Calculated properties

| Crystal | Symmetry | Case | Method | Remark | Energy of substitution [eV] |
|---|---|---|---|---|---|
| Cu$_3$Sn | P6$_3$/mmc, hexagonal | substitutional Co on the Sn site (Co$_{\mathrm{Sn}}$), substitution level 1/6 | GGA-PBEsol | doubtful | 1.27 |
| Cd$_3$SnSe$_4$ | I$\bar{4}$2m, tetragonal | substitutional Al on the Sn site (Al$_{\mathrm{Sn}}$), substitution level 1/4 | HSE | - | -0.57 |
| ordered WS$_{0.25}$Te$_{1.75}$ | P3m1, trigonal | substitutional As on the Te site (As$_{\mathrm{Te}}$) (site 1 of 7), substitution level 1/28 | HSE | doubtful: it includes the strain energy of another functional's geometry | 0.77 |
| TiPt$_5$P | P4/mmm, tetragonal | substitutional Cl on the P site (Cl$_{\mathrm{P}}$), substitution level 1/4 | r2SCAN+SOC | - | 3.77 |
| TiB | Pnma | Se substituting for B, 1 in 16 | PET-MAD-S 1.6 (machine-learned potential) | - | 1.14 |
| chalcopyrite AgGaS$_2$ | - | substitutional Y on the Ag site (Y$_{\mathrm{Ag}}$), substitution level 1/16 | r2SCAN+D3(BJ) | doubtful | -0.52 |
| Ru$_9$Zn$_7$Sb$_8$ | Fm$\bar{3}$m, cubic | substitutional Sn on the Sb site (Sn$_{\mathrm{Sb}}$) (4-fold site), substitution level 1/8 | HSE | - | 0.69 |
| chalcopyrite ZnSnP$_2$ | I$\bar{4}$2d, tetragonal | substitutional Hf on the Sn site (Hf$_{\mathrm{Sn}}$), substitution level 1/8 | r²SCAN | - | -1.03 |